Compound, Symmetry, Functional, p-type Fermi-level pinning energy above the valence-band maximum [eV], n-type dopability limit below the conduction-band minimum (CBM) [eV]
Cd2Si3Se8, P-4, "the study of doping limits (r2SCAN, against HSE06's band edges)", 0.44, 0.74
KNbS2, P63/mmc, "the study of doping limits (r2SCAN+rVV10, against HSE06's band edges)", -3.03, 1.39
NaSc2AsS2, R-3m, "the study of doping limits (r2SCAN, against HSE06's band edges)", -0.12, -0.65